crystal; symmetry; system; functional; remark; result
monoclinic HfNbNiSi₂(010) surface; C2/m; 3.8 Å thick film; DFT-r2SCAN; -; density of states within about 0.2 eV of the Fermi level 0.490 states/eV per atom
trigonal SbSe₂; P3̄m1; isolated sheet, 3-layer-thick film; r2SCAN+D3(BJ); -; density of states within about 0.2 eV of the Fermi level 0.548 states/eV per atom
InSb-IV(110) surface; Cmcm; 4.3 Å thick film; DFT (LDA); doubtful: the cells may differ in a second way, such as a distortion that only some of them made, so their differences needn't come from the stated change; density of states within about 0.2 eV of the Fermi level 0.551 states/eV per atom
tetragonal V₃Ni₂(001) surface; I4/mmm; 9.5 Å thick film; vdW-DF; -; density of states within about 0.2 eV of the Fermi level 1.337 states/eV per atom
orthorhombic TiPt₂; Immm; -; DFT (LDA); -; "density of states within about 0.2 eV of the Fermi level 0.648 states/eV per atom; mean Fermi velocity 4.159 10⁵ m/s"
tetragonal Zr₄Al(110) surface; I4/m; 19.8 Å thick film; DFT-PBEsol; -; density of states within about 0.2 eV of the Fermi level 1.317 states/eV per atom
orthorhombic Hf₃NbCN₂(010) surface; Imm2; 4.5 Å thick film; DFT-PBEsol; -; density of states within about 0.2 eV of the Fermi level 0.438 states/eV per atom
rhombohedral Bi₂AsSe(101̄0) surface; R3̄m; 10.6 Å thick film; DFT (LDA); -; density of states within about 0.2 eV of the Fermi level 0.290 states/eV per atom
tetragonal TiVW(100) surface; P4/nmm; 9.3 Å thick film; DFT-r2SCAN; -; density of states within about 0.2 eV of the Fermi level 1.084 states/eV per atom
monoclinic V₉Mo; C2/m; -; DFT-r2SCAN; -; density of states within about 0.2 eV of the Fermi level 1.507 states/eV per atom
hexagonal Hf₆PtP₂(101̄0) surface; P6̄2m; 6.3 Å thick film; WC; -; density of states within about 0.2 eV of the Fermi level 1.063 states/eV per atom
cubic ScTiIrNi(110) surface; F4̄3m; 8.8 Å thick film; DFT-PBEsol; -; density of states within about 0.2 eV of the Fermi level 0.822 states/eV per atom
tetragonal Au₂In(101) surface; I4/mcm; 13.6 Å thick film; DFT-r2SCAN; doubtful; density of states within about 0.2 eV of the Fermi level 0.308 states/eV per atom
rhombohedral Pd₃Se₂; R32; -; DFT-HSE06; -; density of states within about 0.2 eV of the Fermi level 0.298 states/eV per atom
orthorhombic CoPd₂(001) surface; Immm; 16.2 Å thick film; BLYP; -; "density of states within about 0.2 eV of the Fermi level 1.083 states/eV per atom; spin polarisation near the Fermi level -75.90 %; largest spin moment on one atom 2.013 μB"
CoPt₅; -; film with its surfaces parallel to the (110) planes, parent-cubic {100} orientation, with a thickness of about 8 Å; DFT (LDA); -; "density of states within about 0.2 eV of the Fermi level 1.439 states/eV per atom; spin polarisation near the Fermi level -9.73 %; largest spin moment on one atom 1.938 μB"
tetragonal Sc₂TiZn₃(101) surface; P4/mmm; 12.3 Å thick film; SOGGA; -; density of states within about 0.2 eV of the Fermi level 1.147 states/eV per atom
tetragonal Ti₂W₂CN(100) surface; I4̄m2; 8.4 Å thick film; vdW-DF; -; density of states within about 0.2 eV of the Fermi level 0.780 states/eV per atom
Ti₂Ta; -; film with its surfaces parallel to the (101̄1) planes, thickness: approx. 9 Å; DFT-PBEsol; -; density of states within about 0.2 eV of the Fermi level 1.847 states/eV per atom
cubic TaNbW₂(110) surface; Fm3̄m; 11.3 Å thick film; r2SCAN+SOC; -; density of states within about 0.2 eV of the Fermi level 0.783 states/eV per atom
rhombohedral InGaAs₂; R3̄m; -; DFT-PBEsol; -; "density of states within about 0.2 eV of the Fermi level 0.539 states/eV per atom; mean Fermi velocity 7.821 10⁵ m/s"
tetragonal Sr₈Ag(001) surface; I4/mmm; 6.6 Å thick film; DFT-HSE06; -; density of states within about 0.2 eV of the Fermi level 0.935 states/eV per atom
rhombohedral Ir₂Co₅(112̄0) surface; R3̄m; 5.2 Å thick film; DFT-r2SCAN; -; "density of states within about 0.2 eV of the Fermi level 0.842 states/eV per atom; spin polarisation near the Fermi level -55.43 %; largest spin moment on one atom 2.065 μB"
Fe2Co3Ni4; C2/m; (100) surface, 10.0 Å film; r2SCAN+rVV10; -; "density of states within about 0.2 eV of the Fermi level 0.715 states/eV per atom; spin polarisation near the Fermi level -62.56 %; largest spin moment on one atom 3.063 μB"
rhombohedral Ba₂Rh₂Zn(112̄0) surface; R3̄m; 4.4 Å thick film; DFT (LDA); -; density of states within about 0.2 eV of the Fermi level 0.433 states/eV per atom
hexagonal Ti₄SnC₂P(112̄0) surface; P6̄m2; 4.7 Å thick film; r2SCAN+D3(BJ)-ATM; -; density of states within about 0.2 eV of the Fermi level 0.594 states/eV per atom
tetragonal Sc₂HfCu(110) surface; P4/mmm; 8.9 Å thick film; HSEsol+SOC; -; density of states within about 0.2 eV of the Fermi level 0.800 states/eV per atom
tetragonal Ti₂RuSi₂(100) surface; P4/mbm; 6.1 Å thick film; DFT-HSE06; -; density of states within about 0.2 eV of the Fermi level 0.530 states/eV per atom
YNi₂Zn₄; -; film with its surfaces parallel to the (100) planes, ca. 10 Å thick, in the ordered crystal's own setting, outermost Zn sites occupied by Ag; DFT-r2SCAN; -; density of states within about 0.2 eV of the Fermi level 0.725 states/eV per atom
tetragonal U₂Pt₂In(100) surface; P4₂/mnm; 3.7 Å thick film; DFT-r2SCAN; -; "density of states within about 0.2 eV of the Fermi level 1.131 states/eV per atom; spin polarisation near the Fermi level 30.87 %; largest spin moment on one atom 2.439 μB"
orthorhombic Ba₃Pd₂Ga₂(100) surface; Immm; 8.7 Å thick film; DFT-r2SCAN; -; density of states within about 0.2 eV of the Fermi level 0.730 states/eV per atom
rhombohedral PtAgCu₅Al(112̄0) surface; R3m; 6.2 Å thick film; DFT-PBEsol; doubtful; density of states within about 0.2 eV of the Fermi level 0.363 states/eV per atom